α-cristobalite SiO2(101) with 4.9 single silanols per nm², band of the O-H stretch of weakly hydrogen-bonded OH bonded to Hf and Si (one mode per cell) at the reacting site after the step Hf-O-H* + TiCl4 → Hf-O-TiCl3* + HCl (earlier: HfCl4 binds at O-H and loses Cl as HCl, then H2O replaces the grafted group's Cl with OH, releasing HCl (three times)), 1.6 nm² cell / PBEsol (remark: not checked against measurements; the product may have lower forms) / infrared intensity (per cell, field normal to the surface) 35 km/mol